Simulation summary

Calculations on an O vacancy (charge 0; 4.9 Å into the amorphous SiO2 from the interface; nearest its centre are Si at 1.3 Å, Si at 1.4 Å and O at 2.2 Å) in a stack of amorphous SiO$_2$ with a monoclinic HfO$_2$(001) overlayer with PBEsol on HSE06 geometries (remark: atoms' shifts narrowly missed their lab check; one small model of the interface) yield a defect-induced initial-state Si 2p core-level shift for one atom 1.3 Å from the defect center of 0.02 eV, a defect-induced initial-state Si 2p core-level shift for one atom 1.4 Å from the defect center of -0.08 eV, a defect-induced initial-state O 1s core-level shift for one atom 2.2 Å from the defect center of 0.10 eV, a defect-induced O 1s core-level binding energy shift (initial-state approximation, single atom at 2.4 Å from the defect centre, lower-valued of 2 groups there) of -0.01 eV, an initial-state ΔBE(O 1s) due to the defect (single atom, higher ΔBE of 2 site types 2.4 Å from defect center) of 0.13 eV and an average initial-state O 1s BE shift due to the defect for 2 atoms 2.6 Å from its center of -0.01 eV.
With PBEsol on HSE06 geometries, we obtain for a Si dangling bond (backed by three Si) with added OH (charge 0; 0.1 Å into the Si from the interface; nearest its centre are O at 0.4 Å, H at 1.1 Å and Si at 1.3 Å) in a stack of nitrided SiO2 on Si(001) (remark: atoms' shifts narrowly missed their lab check; one small model of the interface) a defect-induced initial-state Si 2p core-level shift for one atom 4.1 Å from the defect center of 0.18 eV, a defect-induced initial-state O 1s core-level shift for one atom 4.2 Å from the defect center of 0.10 eV, a defect-induced initial-state O 1s core-level shift for one atom 4.6 Å from the defect center of 0.09 eV, an average initial-state Si 2p BE shift due to the defect for the 2 atoms in the lower-valued of 2 groups 4.7 Å from its center of -0.03 eV and an initial-state ΔBE(Si 2p) due to the defect (single atom, higher ΔBE of 2 site types 4.7 Å from defect center) of 0.04 eV.
With PBEsol on HSE06 geometries, we obtain for a Si dangling bond (backed by three C) (charge -1; 0.2 Å into the 4H-SiC from the interface; nearest its centre are Si at 0.0 Å, C at 1.9 Å and C at 2.0 Å) in a stack of SiO2 on 4H-SiC(1-100) (remark: atoms' shifts narrowly missed their lab check; one small model of the interface) a defect-induced initial-state Si 2p core-level shift for one atom 0.0 Å from the defect center of -1.43 eV, a defect-induced initial-state C 1s core-level shift for one atom 1.9 Å from the defect center of -0.89 eV, a defect-induced C 1s core-level binding energy shift (initial-state approximation, single atom at 2.0 Å from the defect centre, lower-valued of 2 groups there) of -0.80 eV, an initial-state ΔBE(C 1s) due to the defect (single atom, higher ΔBE of 2 site types 2.0 Å from defect center) of -0.61 eV, a defect-induced initial-state O 1s core-level shift for one atom 2.6 Å from the defect center of -0.81 eV and an average initial-state Si 2p BE shift due to the defect for the 2 atoms in the lower-valued of 2 groups 3.1 Å from its center of -0.60 eV.
With PBEsol on HSE06 geometries, we obtain for a Si dangling bond (backed by two Si and one O) (charge +1; 1.1 Å into the Si from the interface; nearest its centre are Si at 0.0 Å, O at 1.6 Å and Si at 2.3 Å) in a stack of Si(001)–HfSiO$_4$ interface (remark: atoms' shifts narrowly missed their lab check; one small model of the interface) a defect-induced initial-state Si 2p core-level shift for one atom 4.0 Å from the defect center of 0.23 eV and a defect-induced initial-state O 1s core-level shift for one atom 4.1 Å from the defect center of 0.31 eV.
Calculations on interstitial H (charge -1; 2.5 Å into the amorphous SiO2 from the SiO2/Hf0.5Zr0.5O2 interface nearest the channel's lower face; nearest its centre are H at 0.0 Å, Si at 1.5 Å and O at 2.3 Å) in a stack of Hf$_{0.5}$Zr$_{0.5}$O$_2$-on-SiO$_2$ dielectric stack on the (001) surface of silicon with PBEsol on HSE06 geometries (remark: atoms' shifts narrowly missed their lab check; one small model of the interface; atoms move off their sites) yield a defect-induced initial-state Si 2p core-level shift for one atom 3.1 Å from the defect center of 0.49 eV, a defect-induced initial-state Si 2p core-level shift for one atom 3.2 Å from the defect center of -0.91 eV, a defect-induced initial-state O 1s core-level shift for one atom 3.2 Å from the defect center of -0.02 eV, a defect-induced initial-state Si 2p core-level shift for one atom 3.3 Å from the defect center of 0.10 eV, a defect-induced initial-state O 1s core-level shift for one atom 3.3 Å from the defect center of 0.07 eV and a defect-induced initial-state O 1s core-level shift for one atom 3.4 Å from the defect center of 0.04 eV.